First-principles data

tetragonal Al2 Hg1 Te4 in I-4, No. 82 / HSE06 / formation energy -0.52 eV/atom